Calculated properties

| Crystal | System | Theory | Remark | Result |
|---|---|---|---|---|
| dissociative ionization of gaseous Pt(CO)2(PH3) to Pt(CO)2⁺ + PH3 + 2e⁻ by electron impact | - | r²SCAN-D4//ωB97X-D3(BJ) | not checked against measurements | 0 K thermochemical threshold energy 10.34 eV |
| β-Si3N4(10-10) with 4.5 NH2 and 4.5 NH per nm² | band of the bend of NH bonded to two Si (mixed with the antisymmetric Si-N stretch of NH bonded to two Si; 6 modes per cell), 1.3 nm² cell | rev-vdW-DF2 | such values missed their lab check in r2SCAN+rVV10 | ω_harm (intensity-weighted mean) 1141 cm⁻¹ |